First-principles data

With r²SCAN, we obtain for Sr2Cu2TeSeF2 (space group P4mm) an ab-plane effective electron mass of 0.30 m₀ and a me*[001] of 0.45 m₀.
Calculations on AgHgSbSe2 (space group P21/m) with r²SCAN+rVV10 yield an effective mass of electrons along the crystallographic b axis of 0.12 m₀, a me* (⊥ ab) of 1.0 m₀ and an a-axis electron effective mass of 2.1 m₀.
Calculations on TlMnInCl4 (space group P21/m) with r²SCAN+U+rVV10 yield an effective mass of electrons along the crystallographic b axis of 0.50 m₀, an electron effective mass me* at 19° from a of 0.60 m₀ and an electron effective mass at 19° from c* of 0.77 m₀.
With r²SCAN+U+rVV10, we obtain for Co(HSeO3)2·2H2O (space group #14) a me* at 5° from c of 1.6 m₀, an electron effective mass at 5° from the normal to the bc plane of 2.8 m₀ and an effective mass of electrons along the crystallographic b axis of 3.8 m₀.
Calculations on C17H20O3 (space group P-1) with r²SCAN+rVV10 yield a conduction-band effective mass along the [1−10] axis of 11 m₀ and an electron effective mass me* at 22° from a of 28 m₀.
Calculations on MnGe2Cl6 (space group #12) with r²SCAN+U+rVV10 yield an effective mass of electrons along the crystallographic b axis of 0.34 m₀, an electron effective mass at 21° from c* of 1.2 m₀ and an electron effective mass along an axis tilted 9 degrees from [101] of 1.4 m₀.
Calculations on Gd3IO8 (space group #63) with r²SCAN yield a me*[001] of 0.56 m₀, an effective mass of electrons along the crystallographic b axis of 1.1 m₀ and an a-axis electron effective mass of 1.4 m₀.
With r²SCAN+rVV10, we obtain for Rb2SiSe4 (space group C2/m) an electron effective mass at 16° from the normal to the bc plane of 0.91 m₀, an effective mass of electrons along the crystallographic b axis of 1.0 m₀ and a me* at 16° from c of 5.5 m₀.